Computed values

AlInZr₂ (No. 123), biaxially strained by +0.5% in the (100) plane | HISS (remark: without LO-TO splitting) | highest optical phonon frequency at Γ 305 cm⁻¹